Crystal, Case, Functional, Remark, E(top layer) − E(layer 6) [eV], "Segregation energy, 6th atomic layer → 2nd atomic layer (negative = favourable) [eV]", "Segregation energy from the sixth atomic layer to the third atomic layer, negative if favourable [eV]", Energy of the atom in the fourth layer relative to the sixth layer [eV]
adsorbate-free AlAs(110), "neutral B atom on Al's site, 1.36 nm² cell", ωB97M-V//r2SCAN+rVV10, r2SCAN+rVV10 missed its lab check, -0.32, -0.06, -0.04, -0.03